Simulation summary

Within TASK on r²SCAN+rVV10 geometries, a shorted FeCAP made of (001)-oriented Pca21 ZrO<sub>2</sub> and W(110) electrodes (8 cation planes thick, bcc W strained to fit the film, abrupt single-domain model, polarization counted from cubic fluorite, with 1/2 O removed for each outermost cation at its top interface, polarized away from the top interface) (remark: not checked against measurements) is found to have a top-interface n-type SBH change from its stoichiometric value of -0.23 eV. a shorted FeCAP made of (001)-oriented Pca21 Hf<sub>0.5</sub>Zr<sub>0.5</sub>O<sub>2</sub> and W(110) electrodes (8 cation planes thick, ordered alloy, bcc W strained to fit the film, abrupt single-domain model, polarization counted from cubic fluorite, with 1/6 O added for each outermost cation at its top interface, polarized toward the top interface) was studied in TASK on r²SCAN+rVV10 geometries (remark: not checked against measurements), where its top-interface n-type SBH change from its stoichiometric value equals -0.05 eV. a wurtzite Al<sub>0.67</sub>Sc<sub>0.33</sub>N(0001) thin-film capacitor with its top and bottom Mo(110) electrodes shorted together (8 cation planes thick, ordered alloy with zigzag chains of the rarer cation, bcc Mo strained to fit the film, single domain, with 1/3 O added for each outermost cation at its top interface, polarized toward the top interface) was studied in RPBE on r²SCAN+rVV10 geometries (remark: not checked against measurements; an interface reacted), where its top-interface n-type SBH change from its stoichiometric value equals -0.17 eV. a shorted capacitor of polar (Pca21) Hf0.5Zr0.5O2 (001) between Ta-ended TaN(111) electrodes (8 cation planes thick, ordered alloy, rock-salt TaN strained to fit the film, abrupt single-domain model, polarization counted from cubic fluorite, with 1/2 N added for each outermost cation at its top interface, polarized away from the top interface) was studied in LDA on r²SCAN+rVV10 geometries (remark: not checked against measurements; an electrode reconstructed; an electrode reconstructed in the reference capacitor), where its top-interface n-type SBH change from its stoichiometric value equals 0.04 eV.